First-principles data

With HSE06, we obtain for SrCu2Te2 (space group I4/mmm) (-2.4% uniaxial strain along [100]) an average volume per atom of 24.4 Å^3/atom.